Computed values

Task: estimate the r²SCAN result for a Ga atom (bonded to 5 O; 3.53 Å from the defect) at an O vacancy holding one H (charge +1; as H on metal; the missing O was bonded to 1 In, 2 Ga and 1 Zn; nearest metals Ga at 1.8 Å, Zn at 2.1 Å, Ga at 2.3 Å, In at 2.4 Å and Ga at 3.5 Å) in amorphous In-Ga-Zn oxide (In:Ga:Zn = 1:4:1) (remark: not checked against measurements; a learned potential made the glass; without the cell's charged background, about 0.2 eV higher per unit of positive charge; with the core hole its sign may differ).
Answer: initial-state Ga 1s core-level shift (CLS) from the mean Ga binding energy in the defect-free film -0.09 eV and initial-state Ga 1s core-level shift (CLS) from the same atom's binding energy in the pristine structure -0.01 eV